Simulation summary

GeSiO4 in Pc, (010) surface, 14.2 Å film by PBEsol => conduction band minimum below the vacuum level 5.14 eV